Computed values

[r2SCAN] non-crystalline In-Zn oxide of metal composition In:Zn = 1:3, Zn atom (bonded to 4 O; 2.67 Å from the defect) at an O vacancy with one H 3.2 Å away (charge -1; as H on metal; the missing O was bonded to 4 Zn; the metals nearest to the vacant site are Zn at 1.5 Å, Zn at 1.6 Å, Zn at 2.0 Å, Zn at 2.7 Å and Zn at 3.2 Å) (remark: such values missed their lab check; a learned potential made the glass; it may ionize in a larger cell; metals trap two of the electrons, and in HSE06 such forms are almost never as stable as charge +1): ⁶⁷Zn quadrupolar coupling constant C_Q = 30.0 MHz, quadrupolar asymmetry parameter η_Q = 0.68
[HSE06 on r2SCAN geometries] non-crystalline Ga-Zn oxide of metal composition Ga:Zn = 1:1, Zn atom (bonded to 4 O; 3.93 Å from the defect) at an O vacancy (charge 0; the missing O was bonded to 1 Ga and 2 Zn; nearest metals Ga at 1.4 Å, Zn at 1.5 Å, Zn at 1.8 Å, Ga at 3.3 Å and Ga at 3.4 Å) (remark: such values missed their lab check; a learned potential made the glass; the sign means little, as η is near 1): ⁶⁷Zn quadrupolar coupling constant C_Q = -8.1 MHz
[LAK on r2SCAN geometries] non-crystalline Ga-Zn oxide of metal composition Ga:Zn = 1:5, Zn atom (bonded to 4 O at 1.99 to 2.05 Å), defect-free, quenched sample 7 (remark: such values missed their lab check; a learned potential made the glass): ⁶⁷Zn quadrupolar coupling constant C_Q = 30.4 MHz
[LAK on r2SCAN geometries] non-crystalline In-Zn oxide of metal composition In:Zn = 2:1, Zn atom (bonded to 4 O at 1.88 to 2.08 Å), defect-free, quenched sample 4 (remark: such values missed their lab check; a learned potential made the glass): ⁶⁷Zn quadrupolar coupling constant C_Q = 22.9 MHz